DFT results

Compound & Symmetry & Theory & Computed band gap [eV] & measured \\
\hline
NiMnO(PO$_4$) & C2/c, monoclinic & r2SCAN+U & 1.00 & - \\
LaAc$_3$Fe$_4$O$_{12}$ & R32, rhombohedral & r2SCAN+U & 2.76 & - \\
LaBiO$_2$Te & Cmcm, orthorhombic & DD-RSH-CAM with spin-orbit coupling & 1.54 & - \\
Rb$_2$SiBrF$_5$ & P4/nmm, tetragonal & QSGW & 9.74 & - \\
BaSn(BO$_3$)$_2$ & R$\bar{3}$, rhombohedral & DFT-HSE06 & 5.81 & - \\
Cs$_2$TlAlH$_6$ & Fm$\bar{3}$m, cubic & PBE0 & 2.39 & - \\
Ba$_2$VMoO$_6$ & Fm$\bar{3}$m, cubic & DFT-r2SCAN & 0.00 & - \\
Mn(SeO$_3$)$_2$ (manganese(IV) selenite) & P2$_1$/c, monoclinic & DFT-r2SCAN & 2.29 & - \\
Ba$_3$In$_2$O$_5$F$_2$ & I4/mmm, tetragonal & DFT-HSE06 & 3.22 & - \\
NaSbSe$_2$ & R$\bar{3}$m, rhombohedral & r2SCAN+rVV10 & 0.91 & NaSbSe2 (Fm-3m): band gap = 1.3 eV (298 K, approximate) \\
Sc3Al & P63/mmc & DFT-PBE & 0.00 & - \\
Cs$_4$Zn$_2$TeS$_3$ & Cm, monoclinic & DFT-HSE06 & 3.42 & - \\
Li$_5$TcO$_6$ & C2/m, monoclinic & GW (G₀W₀@r2SCAN) & 2.94 & - \\
Li$_3$HS & P6$_3$/mmc, hexagonal & DFT-PBE & 2.86 & - \\
VRuAs & Pnma & DFT-r2SCAN & 0.00 & - \\
Ni$_2$Ag$_{15}$O$_3$ & P$\bar{3}$m1, trigonal & DFT-r2SCAN & 0.00 & - \\